Calculated properties

With GAM, we obtain for the (11-20) surface of ScAgGa (P63/mmc) (4.4 Å slab) a density of states within about 0.2 eV of the Fermi energy of 0.997 states/eV per atom.